DFT results

Calculations on tetragonal ordered Ta0.5Nb0.5Mo3 [P4/mmm] with vdW-DF-cx yield a mean density of states in a window of roughly ±0.4 eV centred on EF of 0.533 states/eV per atom. Calculations on a (11-20) slab of hexagonal Sc2InSe [P63/mmc] (t_film = 5.4 Å) with BEEF-vdW yield a mean density of states in a window of roughly ±0.2 eV centred on EF of 1.002 states/eV per atom.